Computed values

We ran r2SCAN with HSE06 band edges on a silicon atom occupying an aluminum lattice site (Si<sub>Al</sub>) in alpha-calcium pentafluoroaluminate (#15) (in the growth limit that most favours this defect) and found that its formation energy with Fermi level in mid gap is -0.39 eV.
We ran r2SCAN with HSE06 band edges on a lead atom occupying a bismuth lattice site (Pb<sub>Bi</sub>) in BiCuOSe (bismuth copper selenium oxide) (#129) (in the growth limit that most favours this defect) and found that its formation energy with Fermi level in mid gap is -0.04 eV.
When antisite platinum on the lanthanum sublattice (Pt<sub>La</sub>) in Ba1 La2 O5 Pt1 (#127) (in the growth limit that most favours this defect) is calculated with r2SCAN with HSE06 band edges, the formation energy with Fermi level in mid gap is 1.39 eV.
We ran r2SCAN with HSE06 band edges on F on O's site in DyOF (R-3m) (in the growth that favours it most) and found that its formation energy with Fermi level in mid gap is -1.52 eV.
We ran r2SCAN with HSE06 band edges on the tin self-interstitial (Sn<sub>i</sub>) in Ruddlesden-Popper dibarium stannate (#139) (in the growth limit that most favours this defect) and found that its formation energy with Fermi level in mid gap is 4.24 eV.
We ran r2SCAN with HSE06 band edges on a magnesium atom occupying a gallium lattice site (Mg<sub>Ga</sub>) in ordered Ga<sub>0.5</sub>Al<sub>0.5</sub>N (#156) (in the growth limit that most favours this defect) (remark: further charges may be stable) and found that its formation energy with Fermi level in mid gap is 0.78 eV.
We ran r2SCAN with HSE06 band edges on a magnesium atom occupying an indium lattice site (Mg<sub>In</sub>) in Ba2 Ga1 In1 O5 (#74) (in the growth limit that most favours this defect) and found that its formation energy with Fermi level in mid gap is 0.24 eV.
When a hafnium atom occupying a lutetium lattice site (Hf<sub>Lu</sub>) in Lu4 O12 Zr3 (#1) (1a position (0, 0, 0), optimal growth conditions for forming this defect) is calculated with r2SCAN with HSE06 band edges (remark: further charges may be stable), the formation energy with Fermi level in mid gap is -1.36 eV.